Simulation summary

We ran SG4 on Rh₃Nb (space group Pm3̄m) and found that its N(E) within ~0.4 eV of E_F is 0.624 states/eV per atom. When Mg2ScPd2 (space group P-3m1) is calculated with PET-OMAD-S (machine-learned potential), the second-order elastic constant C44 is 31.32 GPa, the Poisson's ratio from the Hill-averaged bulk and shear moduli is 0.335, the longitudinal acoustic velocity (polycrystalline average) is 4.741 km s⁻¹, the transverse elastic wave velocity in the polycrystal is 2.364 km s⁻¹ and the Debye temperature from elastic constants is 295.3 K. When Al₆GaN₇ (space group Imm2) is calculated with DFT (PBEsol), the ⟨ε_∞⟩ is 4.781 and the direction-averaged n(0) is 2.187. We ran DFT (PBEsol) on a neutral C interstitial in K3HfTa2O9 (space group P-3m1) (45-atom cell) (remark: doubtful: the average over energy may be far from the value at the Fermi level itself, and can even change the other way) and found that its N(E) within ~0.4 eV of E_F is 0.061 states/eV per atom. When MgY2Sc (space group P4mm) is calculated with HISS, the calculated VBM–CBM gap is 0.00 eV. When a neutral Pt-on-Hf antisite in Hf3Pt2NiAl3 (space group P31m) (27-atom cell, from the pure elements) is calculated with DFT (r2SCAN), the formation energy E_f is 1.15 eV. We ran DFT (PBEsol) on O substituting for N in Mn3N2 (space group P4/mmm) (1 in 16) and found that its ΔE_sub is -1.43 eV. We ran vdW-DF3-opt1 on AlMo₂Ti₃ (space group P4/mmm) and found that its N(E) within ~0.4 eV of E_F is 1.042 states/eV per atom. We ran DFT (r2SCAN) on the (100) surface of Cd4FeOSe4 (space group I-4) (18.1 Å film) and found that its DOS spin polarization near E_F is -92.17 % and its highest spin moment of any atom is 3.422 μB. We ran BEEF-vdW on TcNa₂I₆ (space group R3̄) and found that its N(E) within ~0.4 eV of E_F is 0.912 states/eV per atom. When neutral V_B in Ca₄LiB₃N₆ (space group Im3̄m) (cell size N_atoms = 28) is calculated with DSH (remark: doubtful: the run may have ended in a false, metastable or unconverged electronic or spin state), the calculated largest energy gap near the Fermi level is 1.839 eV, the calculated E_LUMO − E_HOMO is 0.000 eV and the highest spin moment of any atom is 0.409 μB. When neutral Hf_Sb (next to 3 Hf and 3 Zr) in Zr₃HfSb₂As₂ (space group P3m1) (32-atom cell, chemical potentials of the pure elements) is calculated with hybrid DFT (HSE06) (remark: doubtful: it includes the strain energy of another functional's geometry), the formation energy E_f is 5.33 eV.